Zr3Pd12Zn (P4/mmm); r²SCAN; formation enthalpy: -0.7 eV per atom
Al2 Sn1 Ti5 (I4/mmm); r²SCAN; formation enthalpy: -0.4 eV per atom
ordered Tl3Te1.5S0.5 (C2/m); r²SCAN; formation enthalpy: -0.3 eV per atom
Ag2 Mg1 Pd5 (I4/mmm); r²SCAN; formation enthalpy: -0.3 eV per atom
B1 Ca1 O4 Y1 (Pnma); r²SCAN; formation enthalpy: -3.4 eV per atom
Ga1 P1 S1 Zn1 (R3m); HSE; formation enthalpy: -0.7 eV per atom
SrRh6As4 (P-6m2); r²SCAN; formation enthalpy: -0.7 eV per atom
O7 Sc2 Si2 (P-1); r²SCAN; formation enthalpy: -3.4 eV per atom
Al1 In3 Mn3 Ni9 (Pm-3m); r²SCAN; formation enthalpy: -0.2 eV per atom
Ag24 N1 S32 Sb7 (Cm); r²SCAN; formation enthalpy: -0.1 eV per atom
Rb2 Se3 Zr1 (C2/c); r²SCAN+rVV10; formation enthalpy: -1.6 eV per atom
Ga2 Ta1 (Cmcm); r²SCAN; formation enthalpy: -0.2 eV per atom
Y2Ru2Rh6Ge12N (Cmm2), no spin; r²SCAN; formation enthalpy: -0.5 eV per atom
NaCuZr2F11 (P-1); r²SCAN+U; formation enthalpy: -3.5 eV per atom
Ca1 In1 (Pm-3m); r²SCAN; formation enthalpy: -0.6 eV per atom
O15 Sr1 V10 (Cmce); r²SCAN+U; formation enthalpy: -2.5 eV per atom
B2 O6 Sr1 Ti1 (R-3); HSE; formation enthalpy: -2.9 eV per atom
TlCuThSe3 (Cmcm); r²SCAN; formation enthalpy: -1.2 eV per atom
ordered Sn0.1Si2.9N4 (Pm); r²SCAN; formation enthalpy: -1.2 eV per atom
Al2 Bi1 Se4 (P4/nnc); HSEsol; formation enthalpy: -0.8 eV per atom
HfZr3O8 (P-1); r²SCAN; formation enthalpy: -3.8 eV per atom
N1 O1 Zr3 (C2/m); r²SCAN; formation enthalpy: -1.9 eV per atom
Ga1 O6 Sc3 (Ia-3), no spin; r²SCAN; formation enthalpy: -3.4 eV per atom
ordered LiTa0.125Nb0.875O3 (R3); PBE0; formation enthalpy: -2.7 eV per atom
Ba2 Pt1 Sn6 (P-3m1); r²SCAN; formation enthalpy: -0.6 eV per atom
Ta3Zn2N (P4132); r²SCAN; formation enthalpy: -0.6 eV per atom
HfZrC2 (P4/mmm); GGA-PBEsol; formation enthalpy: -1.0 eV per atom
phenacite-type Zn2GeO4; r²SCANh; formation enthalpy: -1.8 eV per atom
Ga2 Ge1 Mg1 N4 (I-42m); r²SCAN; formation enthalpy: -0.7 eV per atom
As1 Os1 Se1 (P21/c); r²SCAN; formation enthalpy: -0.3 eV per atom
Br6 Hf1 Ni1 (P-31c); r²SCAN+rVV10; formation enthalpy: -1.2 eV per atom
Y15NiSe16S16 (P1); r²SCAN; formation enthalpy: -1.8 eV per atom